mBJ predicts that ordered CdS₀.₄Se₀.₆ in I4̄m2 has a calculated minimum vertical band gap of 2.106 eV. evGW0@r2SCAN gives In₄Ga₂P₃As₃ in P3m1 (at 4 GPa) a calculated minimum vertical band gap of 1.133 eV. r2SCAN+rVV10 predicts that 2H-WS₂ in P6₃/mmc has a calculated minimum vertical band gap of 1.889 eV. As measured, it has a smallest direct gap of 1.98 eV (300 K, A exciton transition energy, exciton binding not added). TASK predicts that CdAlSbSe in R3m (-3.6% biaxial strain in the (0001) plane, other dimensions held) has a calculated minimum vertical band gap of 1.625 eV. DFT-PBEsol predicts that InAl2P2As in Imm2 has a calculated minimum vertical band gap of 1.134 eV. DFT-HSE06 predicts that NaZnSeH in R3̄m (-1.5% biaxial strain in the (11-20) plane) has a calculated minimum vertical band gap of 3.298 eV. DFT-PBEsol gives Ga₂AlAs₃ in I4̄m2 (on the lattice of Ga2AlP3) a calculated minimum vertical band gap of 1.365 eV. DFT-PBEsol gives Rb3InH6 in Fm-3m a calculated minimum vertical band gap of 2.192 eV. HSEsol predicts that CaO2 in Immm (at 2.5 GPa) has a calculated minimum vertical band gap of 4.492 eV. PBE0 predicts that NaIrSSe in R3m has a calculated minimum vertical band gap of 2.128 eV. DFT-HSE06 gives MgIn₂Te₄ in P4̄2m a calculated minimum vertical band gap of 1.606 eV and a hole effective mass mh* harmonically averaged over directions of 0.352 mₑ. PBE0-1/3 predicts that Hg4Se3Te in Pmm2 (remark: doubtful: the k-points may have missed a band edge, or a crossing of bands) has a calculated minimum vertical band gap of 0.492 eV.